Computed values

Al2 In1 P3 (Immm), same cell size and shape as GaAl2P3 by DFT-HSE06 -> lowest q = 0 optical phonon frequency ν_opt (minus sign if imaginary) 62.66 cm^-1